Crystal & Symmetry & Case & Theory & Remark & E$_{form}$ [eV] \\
\hline
tetragonal Zr$_4$FeCu$_3$ & P4/mmm, tetragonal & neutral missing Cu atom (site 1 of 2), 32-atom simulation cell, with respect to the elemental phases & r²SCAN & - & 1.22 \\
monoclinic Hf$_2$Zr$_2$S$_5$Se$_3$ & Pm, monoclinic & neutral S-on-Se antisite defect (site 3 of 3), 24-atom simulation cell, with respect to the elemental phases & r2SCAN+D3(BJ) & - & -0.51 \\
tetragonal Ti$_5$GaSi$_2$ & I4/mcm, tetragonal & neutral missing Ga atom, 32-atom simulation cell, with respect to the elemental phases & r²SCAN & - & 3.87 \\
Mg2Ga3AlO8 & R3m & neutral Mg-on-Ga antisite, 28-atom cell, from the pure elements & LDA & doubtful: it includes the strain energy of another functional's geometry & 0.90 \\
orthorhombic AuInTe$_2$ & Pbcn, orthorhombic & neutral Te-on-In antisite defect, 32-atom simulation cell, with respect to the elemental phases & MACE-MPA-0+D3(BJ) (machine-learned potential) & - & 1.49 \\
triclinic molybdenum nitride trichloride & P$\bar{1}$, triclinic & neutral missing Cl atom (site 4 of 6), 40-atom simulation cell, with respect to the elemental phases & HSE06 & doubtful: it includes the strain energy of another functional's geometry & 1.37 \\
Zr4VC2N3 & Imm2 & neutral Zr vacancy (site 4 of 4), 30-atom cell, from the pure elements & PBEsol & - & 3.87 \\
trigonal LuPtSn & P31m, trigonal & neutral missing Lu atom, 27-atom simulation cell, with respect to the elemental phases & PBEsol & - & 3.45 \\
rhombohedral TiSn$_3$S$_7$Se & R3m, rhombohedral & neutral missing S atom (site 1 of 3), 24-atom simulation cell, with respect to the elemental phases & HSE06 & doubtful: it includes the strain energy of another functional's geometry & 1.13 \\
cubic Hf$_4$Ru$_7$Si$_6$ & Im$\bar{3}$m, cubic & neutral missing Ru atom (6-fold site), 34-atom simulation cell, with respect to the elemental phases & LAK & doubtful: it includes the strain energy of another functional's geometry & 5.08 \\
tetragonal Ag$_2$ZnCl$_4$ & I$\bar{4}$, tetragonal & neutral missing Cl atom, 35-atom simulation cell, with respect to the elemental phases & HSE06 & doubtful: it includes the strain energy of another functional's geometry & 3.07 \\
rhombohedral Mg$_2$CdTeO$_6$ & R3, rhombohedral & neutral missing Mg atom (site 2 of 2), 40-atom simulation cell, with respect to the elemental phases & TM & doubtful: it includes the strain energy of another functional's geometry & 9.04 \\